V4CP2 (Pbam) by r2SCAN meta-GGA → formation energy -0.82 eV atom⁻¹
Mg$_{3}$B$_{6}$C$_{8}$ (C2/c) by derived from diffusion Monte Carlo on cohesion (with LDA's fixed nodes) and from the RPA on formation and cohesion (on r2SCAN's orbitals) → cohesive-energy deficit in the random-phase approximation (RPA) 0.38 eV atom⁻¹
ordered Cd$_{0.5}$Zn$_{0.5}$S (120) surface (Pna2$_{1}$) by r2SCAN meta-GGA → surface energy γ 0.45 J/m^2
CuNi$_{3}$O$_{4}$ (I4/mmm) by r2SCAN+U → calculated band gap 0.00 eV
Th$_{3}$Ga$_{2}$P$_{2}$ (R-3m) by r2SCAN meta-GGA → formation energy -1.29 eV atom⁻¹
Fe$_{3}$Ni (221) surface (P4/mmm) by r2SCAN meta-GGA → electron work function 4.18 eV
Ba4TiTa3O12 (P4/mmm), (110) surface by GGA-PBEsol → surface energy γ 1.38 J/m^2
CaCo$_{2}$AlSi$_{2}$ (Cmcm) by r2SCAN meta-GGA → volume 14.8 A^3/atom
HfTc₂O₆ (C2/m, no. 12) by r2SCAN meta-GGA → formation energy -2.33 eV atom⁻¹
In$_{5}$GaAl$_{6}$O$_{18}$ (P-31m) by HSE06 hybrid DFT → calculated band gap 4.21 eV
Mn$_{5}$Fe$_{2}$S$_{8}$ (Aea2) by r2SCAN meta-GGA → modulus of rigidity (G) 17 GPa, Young's modulus 45 GPa
Ca3CSe (P3m1) by r2SCAN meta-GGA → volume 28.9 A^3/atom
Ga2RuO7 (P21/c) by r2SCAN+rVV10 → largest atomic magnetic moment 0.92 Bohr magnetons, net magnetization 0.00 T, FM stabilisation energy against the most favourable competing order -95 meV per magnetic atom
NiCr$_{2}$GeO$_{6}$ (Pnma) by r2SCAN+U → modulus of rigidity (G) 80 GPa, Young's modulus 206 GPa
Ti$_{3}$Rh$_{5}$ (Pbam) by r2SCAN meta-GGA → net magnetization 0.00 Bohr magnetons per atom
Mg$_{4}$BeSi$_{5}$F$_{30}$ (R-3) by r2SCAN meta-GGA → net magnetization 0.00 Bohr magnetons per atom